First-principles data

When an In atom (bonded to 5 O; 3.53 Å from the defect) at interstitial H (charge -1; as H on metal; nearest metals In at 1.8 Å, Zn at 2.5 Å, Ga at 2.9 Å, In at 3.1 Å and Ga at 3.1 Å) in amorphous InGaZnO4 (cooled at 3 K/ps) is calculated with LAK on r²SCAN geometries (remark: such values missed their lab check, which had only other elements; a learned potential made the glass; usually not the lowest form at this charge; includes a lasting rearrangement of the glass), the ¹¹⁵In quadrupolar coupling constant C_Q is -260 MHz. We ran LAK on r²SCAN geometries on an In atom (bonded to 5 O at 2.09 to 2.26 Å) in amorphous In-Ga-Zn oxide (In:Ga:Zn = 2:1:2) (defect-free, quenched sample 7) (remark: such values missed their lab check, which had only other elements; a learned potential made the glass) and found that its ¹¹⁵In quadrupolar coupling constant C_Q is 137 MHz.